With r2SCAN+rVV10, we obtain for the band of the O-H stretch of hydrogen-bonded OH bonded to Si (the 3rd highest in wavenumber of 3 such; one mode per cell) at the reacting site after the step O-H* + SiMe3(OEt) → O-SiMe2(OEt)* + CH4 on OH-terminated amorphous SiO2 (4.1 OH nm⁻²) (1.5 nm² per periodic cell) (remark: such values missed their lab check in r2SCAN+rVV10; one small patch, and a learned potential made the glass; the product may have lower forms) a harmonic vibrational frequency of 3213 cm^-1 and a harmonic frequency with H replaced by D of 2350 cm^-1.